First-principles data

## FeCo3Pd2 (P3m1), (11-20) face, 7.8 Å thick film
HSE06 results
computed energy gap: 0.00 eV

## KLuO2 (P63/mmc)
HISS+SOC results
computed energy gap: 6.17 eV

## SnSi3Ge2C2 (Pm)
HSE06 results
computed energy gap: 0.00 eV

## V4Co5 (I4/mmm)
PBEsol results
computed energy gap: 0.00 eV

## CrB-type YGe, (110) face, 7.9 Å thick film
PBEsol results
computed energy gap: 0.00 eV
observed: bulk YGe (Cmcm): band gap = 0 eV (metallic, no gap)

## TiVWFe9 (R3m)
MS-B86bl results
remark: doubtful
computed energy gap: 0.00 eV

## Zr2AuAl2 (P4/mbm), (100) face, 13.1 Å thick film
HISS+SOC results
computed energy gap: 0.00 eV

## K2S3 (Cmc21), (100) face, 7.2 Å thick film
PBEsol results
computed energy gap: 1.64 eV

## Hf2Zr3S7Se3 (Cm), 2D sheet, 1-layer slab
HSE06+D3 results
computed energy gap: 1.57 eV

## Cr2Rh3Zn (P4/mmm), (101) face, 8.5 Å thick film
HSE12s results
computed energy gap: 0.00 eV

## Ta2W (I4/mmm), (001) face, 19.5 Å thick film
HSE06 results
computed energy gap: 0.00 eV

## CaWO4 (I41/a), (101) face, 14.2 Å thick film
r²SCAN results
computed energy gap: 4.56 eV

## TaNbN (P21/m), (010) face, 6.2 Å thick film
r²SCAN results
computed energy gap: 0.00 eV

## TiPd (P4/mmm), (110) face, 21.7 Å thick film
HSE06 results
computed energy gap: 0.00 eV

## Ag2SnSTe2 (Cmc21)
PBEsol results
computed energy gap: 0.00 eV

## CrAl2, (001) film, about 12 Å thick
HSE06 results
computed energy gap: 0.00 eV

## Cu2ZrTe3 (C2/m), (001) face, 14.3 Å thick film
PBEsol results
computed energy gap: 0.00 eV

## MgHg3ZnTe5 (R3m), (11-20) surface, 4.5 Å film
HSE06 results
computed energy gap: 2.38 eV

## InAl2NP2 (Imm2), (100) face, 5.6 Å thick film
HSE12s results
computed energy gap: 1.64 eV

## NaSe (P63/mmc)
mTASK results
computed energy gap: 1.81 eV

## MgZr5Zn4 (P4/mmm), (101) face, 13.0 Å thick film
HSE06 results
computed energy gap: 0.00 eV

## Cs2PbBrI3 (Immm)
HSE06 results
computed energy gap: 2.51 eV

## ScAu8Ga2 (C2/m)
HISS results
computed energy gap: 0.00 eV

## Ti3TaC3 (Cmcm)
PBEsol results
computed energy gap: 0.00 eV